Crystal, Case, Method, Remark, Result
free pair of neutral sulfur and molybdenum atoms, "lowest electronic state found, unrestricted calculation", scalar-relativistic Hartree-Fock, unlike r2SCAN's, number of spin-up minus spin-down electrons with the atoms 0.4 Å apart 2; number of spin-up minus spin-down electrons with the atoms 0.45 Å apart 2; number of spin-up minus spin-down electrons with the atoms 0.5 Å apart 2; number of spin-up minus spin-down electrons with the atoms 1 Å apart 4; number of spin-up minus spin-down electrons with the atoms 1.1 Å apart 2; number of spin-up minus spin-down electrons with the atoms 1.2 Å apart 4
free pair of neutral silicon and silver atoms, "lowest electronic state found, unrestricted calculation", scalar-relativistic r2SCAN, -, number of spin-up minus spin-down electrons with the atoms 1.2 Å apart 3; number of spin-up minus spin-down electrons with the atoms 1.3 Å apart 3; number of spin-up minus spin-down electrons with the atoms 1.4 Å apart 3; number of spin-up minus spin-down electrons with the atoms 1.5 Å apart 3; number of spin-up minus spin-down electrons with the atoms 1.6 Å apart 1; number of spin-up minus spin-down electrons with the atoms 1.8 Å apart 1
an isolated pair of neutral Co and Ta atoms, "lowest electronic state found, spin-unrestricted", scalar-relativistic r2SCAN, -, number of spin-up minus spin-down electrons with the atoms 1.6 Å apart 2; number of spin-up minus spin-down electrons with the atoms 1.8 Å apart 2
free pair of neutral aluminum and sulfur atoms, "lowest electronic state found, unrestricted calculation", scalar-relativistic ωB97M-V, unlike r2SCAN's, number of spin-up minus spin-down electrons with the atoms 0.3 Å apart 3
free pair of neutral aluminum and tin atoms, "lowest electronic state found, unrestricted calculation", scalar-relativistic r2SCAN, -, number of spin-up minus spin-down electrons with the atoms 2 Å apart 1; number of spin-up minus spin-down electrons with the atoms 2.2 Å apart 3; number of spin-up minus spin-down electrons with the atoms 2.4 Å apart 3
free pair of neutral titanium and mercury atoms, "lowest electronic state found, unrestricted calculation", scalar-relativistic r2SCAN, -, number of spin-up minus spin-down electrons with the atoms 0.3 Å apart 2; number of spin-up minus spin-down electrons with the atoms 0.35 Å apart 2; number of spin-up minus spin-down electrons with the atoms 0.4 Å apart 2; number of spin-up minus spin-down electrons with the atoms 0.45 Å apart 2; number of spin-up minus spin-down electrons with the atoms 0.5 Å apart 2; number of spin-up minus spin-down electrons with the atoms 0.6 Å apart 4
free pair of neutral indium and platinum atoms, "lowest electronic state found, unrestricted calculation", scalar-relativistic PBE0, unlike r2SCAN's, number of spin-up minus spin-down electrons with the atoms 0.5 Å apart 3
free pair of neutral chromium and barium atoms, "lowest electronic state found, unrestricted calculation", scalar-relativistic Hartree-Fock, unlike r2SCAN's, number of spin-up minus spin-down electrons with the atoms 1.3 Å apart 2; number of spin-up minus spin-down electrons with the atoms 1.4 Å apart 4; number of spin-up minus spin-down electrons with the atoms 1.5 Å apart 4; number of spin-up minus spin-down electrons with the atoms 1.6 Å apart 4; number of spin-up minus spin-down electrons with the atoms 1.8 Å apart 4; number of spin-up minus spin-down electrons with the atoms 2 Å apart 6
free pair of neutral rhodium and tantalum atoms, "lowest electronic state found, unrestricted calculation", scalar-relativistic MP2, unlike r2SCAN's, number of spin-up minus spin-down electrons with the atoms 1.2 Å apart 2; number of spin-up minus spin-down electrons with the atoms 1.6 Å apart 0.00; number of spin-up minus spin-down electrons with the atoms 1.8 Å apart 0.00; number of spin-up minus spin-down electrons with the atoms 2 Å apart 0.00
free pair of neutral silver and antimony atoms, "lowest electronic state found, unrestricted calculation", scalar-relativistic r2SCAN, "spin-contaminated, so the true ground state's may differ", number of spin-up minus spin-down electrons with the atoms 0.5 Å apart 0.00
free pair of neutral iodine and tungsten atoms, "lowest electronic state found, unrestricted calculation", scalar-relativistic LDA, unlike r2SCAN's, number of spin-up minus spin-down electrons with the atoms 0.5 Å apart 3; number of spin-up minus spin-down electrons with the atoms 1.8 Å apart 3; number of spin-up minus spin-down electrons with the atoms 2 Å apart 3
free pair of neutral argon and tantalum atoms, "lowest electronic state found, unrestricted calculation", scalar-relativistic Hartree-Fock, unlike r2SCAN's, number of spin-up minus spin-down electrons with the atoms 0.4 Å apart 3; number of spin-up minus spin-down electrons with the atoms 0.45 Å apart 3; number of spin-up minus spin-down electrons with the atoms 0.5 Å apart 3; number of spin-up minus spin-down electrons with the atoms 0.9 Å apart 3; number of spin-up minus spin-down electrons with the atoms 1 Å apart 3; number of spin-up minus spin-down electrons with the atoms 1.1 Å apart 5
an isolated pair of neutral Ar and Tc atoms, "lowest electronic state found, spin-unrestricted", scalar-relativistic r2SCAN, -, number of spin-up minus spin-down electrons with the atoms 0.6 Å apart 1; number of spin-up minus spin-down electrons with the atoms 0.7 Å apart 1; number of spin-up minus spin-down electrons with the atoms 0.8 Å apart 1; number of spin-up minus spin-down electrons with the atoms 0.9 Å apart 1; number of spin-up minus spin-down electrons with the atoms 1 Å apart 3; number of spin-up minus spin-down electrons with the atoms 1.1 Å apart 3
free pair of neutral helium and technetium atoms, "lowest electronic state found, unrestricted calculation", scalar-relativistic r2SCAN, -, number of spin-up minus spin-down electrons with the atoms 0.7 Å apart 3; number of spin-up minus spin-down electrons with the atoms 0.8 Å apart 3; number of spin-up minus spin-down electrons with the atoms 0.9 Å apart 3; number of spin-up minus spin-down electrons with the atoms 1 Å apart 3; number of spin-up minus spin-down electrons with the atoms 1.1 Å apart 3; number of spin-up minus spin-down electrons with the atoms 1.2 Å apart 3
an isolated pair of neutral Sr and In atoms, "lowest electronic state found, spin-unrestricted", scalar-relativistic r2SCAN, -, number of spin-up minus spin-down electrons with the atoms 0.3 Å apart 1; number of spin-up minus spin-down electrons with the atoms 0.35 Å apart 3; number of spin-up minus spin-down electrons with the atoms 0.4 Å apart 3; number of spin-up minus spin-down electrons with the atoms 0.45 Å apart 5; number of spin-up minus spin-down electrons with the atoms 0.5 Å apart 3; number of spin-up minus spin-down electrons with the atoms 0.6 Å apart 5
free pair of neutral titanium and arsenic atoms, "lowest electronic state found, unrestricted calculation", scalar-relativistic r2SCAN, -, number of spin-up minus spin-down electrons with the atoms 0.25 Å apart 1; number of spin-up minus spin-down electrons with the atoms 0.3 Å apart 1; number of spin-up minus spin-down electrons with the atoms 0.35 Å apart 1; number of spin-up minus spin-down electrons with the atoms 0.4 Å apart 1; number of spin-up minus spin-down electrons with the atoms 0.45 Å apart 1; number of spin-up minus spin-down electrons with the atoms 0.5 Å apart 1
free pair of neutral zirconium and rhenium atoms, "lowest electronic state found, unrestricted calculation", scalar-relativistic r2SCAN, -, number of spin-up minus spin-down electrons with the atoms 0.35 Å apart 1; number of spin-up minus spin-down electrons with the atoms 0.4 Å apart 3; number of spin-up minus spin-down electrons with the atoms 0.45 Å apart 1; number of spin-up minus spin-down electrons with the atoms 0.5 Å apart 1; number of spin-up minus spin-down electrons with the atoms 0.6 Å apart 1; number of spin-up minus spin-down electrons with the atoms 0.7 Å apart 1
free pair of neutral chromium and tellurium atoms, "lowest electronic state found, unrestricted calculation", scalar-relativistic Hartree-Fock, unlike r2SCAN's, number of spin-up minus spin-down electrons with the atoms 0.3 Å apart 2; number of spin-up minus spin-down electrons with the atoms 0.45 Å apart 2; number of spin-up minus spin-down electrons with the atoms 1.2 Å apart 6; number of spin-up minus spin-down electrons with the atoms 1.6 Å apart 6
free pair of neutral sodium and rhodium atoms, "lowest electronic state found, unrestricted calculation", scalar-relativistic MP2, unlike r2SCAN's, number of spin-up minus spin-down electrons with the atoms 0.25 Å apart 0.00
free pair of neutral nickel and zirconium atoms, "lowest electronic state found, unrestricted calculation", scalar-relativistic MP2, "less sure, as one determinant describes the pair poorly; unlike r2SCAN's", number of spin-up minus spin-down electrons with the atoms 2 Å apart 0.00
an isolated pair of neutral K and Ru atoms, "lowest electronic state found, spin-unrestricted", scalar-relativistic r2SCAN, -, number of spin-up minus spin-down electrons with the atoms 0.25 Å apart 3; number of spin-up minus spin-down electrons with the atoms 0.3 Å apart 3; number of spin-up minus spin-down electrons with the atoms 0.35 Å apart 3; number of spin-up minus spin-down electrons with the atoms 0.4 Å apart 1; number of spin-up minus spin-down electrons with the atoms 0.45 Å apart 1; number of spin-up minus spin-down electrons with the atoms 0.5 Å apart 1
an isolated pair of neutral Si and Hf atoms, "lowest electronic state found, spin-unrestricted", scalar-relativistic r2SCAN, -, number of spin-up minus spin-down electrons with the atoms 1.2 Å apart 2; number of spin-up minus spin-down electrons with the atoms 1.3 Å apart 2; number of spin-up minus spin-down electrons with the atoms 1.6 Å apart 2; number of spin-up minus spin-down electrons with the atoms 2.2 Å apart 0.00
free pair of neutral nitrogen and neon atoms, "lowest electronic state found, unrestricted calculation", scalar-relativistic r2SCAN, -, number of spin-up minus spin-down electrons with the atoms 0.07 Å apart 1; number of spin-up minus spin-down electrons with the atoms 0.1 Å apart 1; number of spin-up minus spin-down electrons with the atoms 0.125 Å apart 1; number of spin-up minus spin-down electrons with the atoms 0.15 Å apart 1; number of spin-up minus spin-down electrons with the atoms 0.2 Å apart 1; number of spin-up minus spin-down electrons with the atoms 0.25 Å apart 3
free pair of neutral calcium and indium atoms, "lowest electronic state found, unrestricted calculation", scalar-relativistic ωB97M-V, unlike r2SCAN's, number of spin-up minus spin-down electrons with the atoms 1.2 Å apart 1; number of spin-up minus spin-down electrons with the atoms 1.5 Å apart 1; number of spin-up minus spin-down electrons with the atoms 2.6 Å apart 1